Calculated properties

Task: estimate the r²SCAN ΔSCF result for a pair made of an indium substitutional and a phosphorus substitutional in diamond-cubic Ge (at the measured lattice, charge 0, atom: Ge with 1 P at 2.39 Å and 3 Ge at 2.45 to 2.47 Å, 2.4 Å from the defect) (remark: such values missed their lab check; one k-point can split like atoms by about 0.3 eV).
Answer: Ge 2p BE shift vs. pristine crystal 0.38 eV, Ge 2p initial-state CLS vs. defect-free bulk 0.34 eV and final-state contribution to the Ge 2p core-level shift relative to the perfect crystal 0.04 eV

Q: What does PBEsol ΔSCF on HSE06 geometries give for a Ge atom (bonded to 1 F at 1.73 Å, 1 O at 1.74 Å and 2 Ge at 2.43 to 2.47 Å; bonded to the added F; 0.9 Å into the Ge from the interface) at a Ge dangling bond (backed by two Ge and one O) with added F (charge 0; 0.1 Å into the Ge from the interface) in a stack of Ge(001)–GeO2 interface (remark: atoms' shifts narrowly missed their lab check; one small model of the interface)?
A: The ΔE_B(Ge 2p) referenced to the mean E_B inside the Ge without the defect is 0.78 eV, the initial-state contribution to the Ge 2p core-level shift relative to the mean line position inside the defect-free Ge is 0.12 eV and the final-state contribution to the Ge 2p core-level shift relative to the mean line inside defect-free Ge is 0.66 eV.

Q: What does PBEsol ΔSCF on HSE06 geometries give for a Ge atom (bonded to 3 Si at 2.42 to 2.49 Å; 2.0 Å from the defect's centre; 0.8 Å into the Si0.5Ge0.5 from the interface) at a Si vacancy (charge -1; spin moment 1 μB; 2.1 Å into the Si0.5Ge0.5 from the interface) in a stack of pseudomorphic Si0.5Ge0.5 on Si(001) (remark: atoms' shifts narrowly missed their lab check; one small model of the interface; the mean of any spin-split line)?
A: The Ge 2p core-level shift relative to the mean binding energy inside defect-free Si0.5Ge0.5 is -0.79 eV.